Calculated properties

Within r²SCAN+rVV10, C12H26Cl2N2O2 (P-1) is found to have a mean vibrational wavenumber of the C sublattice of 843 cm^-1, a mean vibrational wavenumber of the H sublattice of 1712 cm^-1, a mean vibrational wavenumber of the O sublattice of 459 cm^-1, a mean vibrational wavenumber of the N sublattice of 804 cm^-1 and a mean vibrational wavenumber of the Cl sublattice of 127 cm^-1.

Within r²SCAN+rVV10, Ga2Te5 (Cmc2_1) is found to have a mean vibrational wavenumber of the Ga sublattice of 157 cm^-1 and a mean vibrational wavenumber of the Te sublattice of 98 cm^-1.

Within DFT (r2SCAN), CaSiP2 (P41212) is found to have a mean vibrational wavenumber of the Ca sublattice of 155 cm^-1, a mean vibrational wavenumber of the Si sublattice of 347 cm^-1 and a mean vibrational wavenumber of the P sublattice of 269 cm^-1.

Within r²SCAN+U, In2MoSbO8 (Cmmm) is found to have a mean vibrational wavenumber of the In sublattice of 179 cm^-1, a mean vibrational wavenumber of the Mo sublattice of 251 cm^-1, a mean vibrational wavenumber of the Sb sublattice of 231 cm^-1 and a mean vibrational wavenumber of the O sublattice of 453 cm^-1.

CuPt-ordered Ga0.5Al0.5As was studied in DFT (r2SCAN), where its mean vibrational wavenumber of the Ga sublattice equals 174 cm^-1, its mean vibrational wavenumber of the Al sublattice equals 306 cm^-1 and its mean vibrational wavenumber of the As sublattice equals 182 cm^-1.

Within r²SCAN+rVV10, Ca5Bi3F (I4/mcm) is found to have a mean vibrational wavenumber of the Ca sublattice of 156 cm^-1, a mean vibrational wavenumber of the Bi sublattice of 72 cm^-1 and a mean vibrational wavenumber of the F sublattice of 245 cm^-1.

GeSe (R-3m) was studied in r²SCAN+rVV10, where its average phonon frequency ⟨ω⟩ equals 139 cm^-1, its Debye temp. (from avg. phonon frequency) equals 266 K, its largest frequency gap in the phonon band structure equals 12 cm^-1, its zero-point energy correction equals 25.8 meV atom⁻¹ and its specific heat at constant volume at 298 K equals 0.315 J/g·K.

Ag2Mn2GeS6 (C2/m) was studied in DFT (r2SCAN), where its mean vibrational wavenumber of the Ag sublattice equals 70 cm^-1, its mean vibrational wavenumber of the Mn sublattice equals 183 cm^-1, its mean vibrational wavenumber of the Ge sublattice equals 167 cm^-1 and its mean vibrational wavenumber of the S sublattice equals 240 cm^-1.

Within r²SCAN+rVV10, Mg2In2Se5 (P-3m1) is found to have a mean vibrational wavenumber of the Mg sublattice of 206 cm^-1, a mean vibrational wavenumber of the In sublattice of 127 cm^-1 and a mean vibrational wavenumber of the Se sublattice of 137 cm^-1.

Within r²SCAN+U, BiFePtO6 (P-31c) is found to have a mean vibrational wavenumber of the Bi sublattice of 131 cm^-1, a mean vibrational wavenumber of the Fe sublattice of 247 cm^-1, a mean vibrational wavenumber of the Pt sublattice of 195 cm^-1 and a mean vibrational wavenumber of the O sublattice of 426 cm^-1.

Mg2ZnF6 (Pnnm) was studied in DFT (r2SCAN), where its mean vibrational wavenumber of the Mg sublattice equals 339 cm^-1, its mean vibrational wavenumber of the Zn sublattice equals 193 cm^-1 and its mean vibrational wavenumber of the F sublattice equals 308 cm^-1.

Within DFT (r2SCAN), TiFe6Ge6 (P6/mmm) is found to have a mean vibrational wavenumber of the Ti sublattice of 184 cm^-1, a mean vibrational wavenumber of the Fe sublattice of 227 cm^-1 and a mean vibrational wavenumber of the Ge sublattice of 169 cm^-1.